We ran r2SCAN meta-GGA on TaMo2Be2 (P4/mbm) and found that its oxygen adsorption energy calculated with the r²SCAN functional is -2.74 eV and its r2SCAN adsorption energy of N relative to that of O is 0.054 eV.

We ran r2SCAN meta-GGA on Na₁₆Pt₇GeH₁₆F₆₄ (C2/m) and found that its mass per unit volume is 4.28 g cm⁻³, its energy relative to competing phases is -1 meV atom⁻¹ and its cohesive energy is 3.65 eV atom⁻¹.

We ran r²SCAN+U+rVV10 on a trirutile Cr₂WO₆(110) slab and found that its semilocal EA is 5.30 eV and its E_vac − E_VBM (semilocal DFT) is 7.05 eV.

When RbNd₂AgS₄ (Cmcm) is calculated with r²SCAN+rVV10, the minimum eigenvalue of the hole effective-mass tensor is 0.41 mₑ, the mh* along the heaviest direction is 3.59 mₑ, the absolute VBM offset between spin channels is 0.00 eV and the energy separation between the highest and second-highest valence bands at the VBM k-point is 0.15 eV.

We ran HSE06 hybrid DFT on Sr₁₁CdV₂₄O₇₂ (Pm) and found that its calculated energy band gap is 4.25 eV.

We ran r²SCAN+rVV10 on Ni₂AuSn₄ (R3̄m) and found that its magnetic moment is 0.00 μ_B/atom.

We ran r²SCAN+U on VMo₇(P₂O₇)₈ (P1̄) and found that its mass per unit volume is 3.41 g cm⁻³ and its energy relative to competing phases is 4 meV atom⁻¹.

When Sc4AsS2 (Pnma) is calculated with r2SCAN meta-GGA, the mass per unit volume is 3.99 g cm⁻³, the energy relative to competing phases is 14 meV atom⁻¹, the cohesive energy is 5.23 eV atom⁻¹ and the N(EF) is 0.49 per eV per atom.

When ThSe₃ (thorium triselenide) (P2₁/m) is calculated with r²SCAN+rVV10, the sliding energy barrier is 3.08 meV/Å^2 and the interlayer sliding barrier (at the harder gap if there are two) is 3.08 meV/Å^2.

We ran r2SCAN meta-GGA on Tm2NpO6 (P42/mnm) and found that its A({001})/A_total from the Wulff construction is 0.9 %.

When a ThNi₅(112̄1) slab (P6/mmm) is calculated with r2SCAN meta-GGA, the electron work function is 4.01 eV.

When NaNi2Se2 (P-3m1) (no spin) is calculated with r2SCAN meta-GGA, the K0 is 59 GPa.